At the DFT (r2SCAN) level, La3NbO7 (space group Cmcm) (-3.6% biaxial strain in the (001) plane) shows a calculated band gap of 3.1 eV. When unstrained La3NbO7 (phase not stated) is measured, the band gap is 3.9 eV (powder).

According to DFT (r2SCAN), WTiSi4 (space group Cmme, orthorhombic) has a formation energy of -0.3 eV per atom.

At the SCAN level, ZrMo5N6 (space group C2/m, monoclinic) (remark: doubtful: it includes the strain energy of another functional's geometry) shows a formation energy of -0.7 eV per atom.

At the DFT (r2SCAN) level, La2FeAlO6 (space group P4/mmm, tetragonal) (remark: doubtful: it includes the strain energy of another functional's geometry) shows a formation energy of -3.2 eV per atom.